DFT results

Within r²SCAN on r²SCAN+rVV10 geometries, a surface Mo atom (bonded to H and 10 Mo; level with the adsorbate-free surface's top heavy atom; one of 2 alike) beside the adsorbed product of the step Me* → CH2* + H* (earlier: Me is adsorbed alone) on clean Mo(110) (adsorbed at a surface density of 0.89 × 10¹⁴ per cm²) (remark: the product may have lower forms) is found to have a Bader charge of Mo (ground state) of 0.10 e and a Bader charge of Mo (with the core hole, counting its charge) of -0.34 e.